Compound & Case & Functional & Remark & Result \\
\hline
short-circuited NbN(111)/Al0.75Y0.25N(0001)/NbN(111) capacitor with a wurtzite film and Nb-terminated electrodes & film thickness 8 cation planes, less abundant cation ordered in zigzag chains, rock-salt-structured NbN strained in-plane to match the film, atomically sharp interfaces, single-domain state & TASK on r2SCAN+rVV10 geometries & the same calculation in HSE06 missed its lab check; the electrode is strained by up to 7.4%; an electrode reconstructed & n-type SBH (polarization away from the interface) 1.53 eV; E_C − E_F at the interface that the polarisation points towards 1.84 eV; E_F − E_V at the interface that the polarisation points away from 2.77 eV; hole barrier height for polarization directed toward the interface 2.46 eV \\
H2O/α-MoO3(010) (clean surface) & molecularly adsorbed at 0.77 per nm² & r2SCAN+rVV10 & - & r_min(H···O), hydrogen bond O–H···O with adsorbate as H donor 2.22 Å; largest change in O–H bond distance upon adsorption 0.002 Å \\
amorphous ZrAl & melt-quenched & LDA on PBEsol geometries & a learned potential made the glass & DOS at the Fermi level 0.78 states/(eV atom); energy above the Cmcm crystal 0.182 eV/atom \\
the reaction Ir(CH2CHCH2)(CH2CHCH)* → Ir(CH2CHCH2)* + CH2CHCH* on Al/Ir-terminated IrAl(110) & - & harmonic transition-state theory on RPBE//rev-vdW-DF2 & - & lg(k_fwd/s⁻¹) at 200 °C 1.7; lg(k_fwd/s⁻¹) at 300 °C 3.8; lg(k_fwd/s⁻¹) at 400 °C 5.3; 300 °C reverse rate constant per site at unit coverages, log10(k/s⁻¹) 9.0 \\
pair of neutral Zn and Tc atoms in vacuum & lowest electronic state identified & scalar-relativistic r2SCAN & - & ε_HOMO(R = 0.3 Å) -3.97 eV; ε_HOMO(R = 0.35 Å) -4.12 eV; ε_HOMO(R = 0.4 Å) -4.51 eV; ε_HOMO(R = 0.45 Å) -4.50 eV; ε_HOMO(R = 0.5 Å) -4.75 eV; ε_HOMO(R = 0.6 Å) -3.97 eV \\
m-ZrO2 & Zr-site vacancy complexed with an O-site vacancy, charge -1, spin 1/2, on the O site with 3 Zr at a mean 2.09 Å, about C1 symmetry, nucleus: Zr with 7 O at 2.04 to 2.28 Å, 4.55 Å from the atom with the most spin & PBEsol on HSE06 geometries & this charge is never the stable one; the isotropic part lacks core polarization & ⁹¹Zr anisotropic hyperfine coupling constant b (A∥ = a + 2b) -0.54 MHz \\
hafnon (HfSiO4) & Hf-site vacancy, spin-polarized, total moment 0 μB at charge state 0 and 1 μB at charge state -1 & HISS & a lower electronic state was found; one charge is never the lowest (negative U); the carrier changes its orbital on the way; one vibration describes it poorly; such barriers missed their lab check, and real ones can be far lower & non-radiative electron-capture barrier by Marcus theory, starting from charge state 0 0.08 eV; classical thermal barrier for hole capture from the 1D configuration-coordinate model, starting charge state -1 0.56 eV; hole capture barrier from Marcus theory (initial charge state -1) 0.23 eV \\
Al(C2H5)Cl2 on Al-terminated Al3Ta(110) & - & detailed balance with unit sticking on optB88-vdW//rev-vdW-DF2 & the same calculation in rev-vdW-DF2 missed its lab check on binding energies & log10 of the desorption rate constant in s⁻¹ at 200 °C -3.5; log10 of the desorption rate constant in s⁻¹ at 300 °C 0.1; log10 of the desorption rate constant in s⁻¹ at 400 °C 2.7 \\
H-covered Si(110) surface, apart from the reacting sites & reaction AsH3(g) → AsH2* + H* (dissociative adsorption) at two bonded surface atoms (bare Si and bare Si), 1.25 nm² slab cell & r2SCAN+rVV10 & - & R(As-Si) in the transition-state geometry, new bond 2.39 Å; R(H-Si) in the transition-state geometry, new bond 2.12 Å; transition-state interatomic distance of the As–H bond broken in the reaction 1.66 Å; lower bound on the imaginary frequency of the transition state 823 1/cm \\
gaseous WO2(NH2) & name: amidodioxotungsten & ωB97M-V//ωB97X-D3(BJ) & - & W(5d) character of the hole left by vertical ionisation 55 %; W(6s) character of the hole left by vertical ionisation 29 %; O(2p) character of the hole left by vertical ionisation 10 %; RMS radius of the orbital vacated by vertical ionization 1.4 Å \\
O interstitial in amorphous In-Ga-Zn-O (In:Ga:Zn = 1:4:1) & site relaxing to a peroxide at q = 0, d(O–Ga) = 1.90 Å and d(O–Zn) = 2.00 Å on the first O, d(O–Ga) = 2.00, 2.18 Å on the second & HSE06 (relaxed in HSE06) & a learned potential made the glass; not checked against measurements, and a related check on crystals missed; one site in one model & (0/-) CTL below the CBM 1.81 eV; (-/2-) CTL below the CBM 1.71 eV; (0/2-) CTL above the VBM 1.28 eV; (0/-) CTL above the VBM 1.23 eV; (-/2-) CTL above the VBM 1.33 eV \\
TiN(100) (clean surface) & reaction Mo(C6H6)2 → C12H11Mo* + H* (by C-H scission, on the surface's metal atoms) at a full inhibitor layer of bis(dimethylamino)dimethylsilane (bound by SiMe2(NMe2)2 → SiC4H12N* + C2H6N*; 1.1 per nm²), lateral cell area: 1.78 nm² & rev-vdW-DF2//r2SCAN+rVV10 & not checked against measurements; a structure isn't fully relaxed & energy change of reaction from isolated reactants to adsorbed products 1.12 eV \\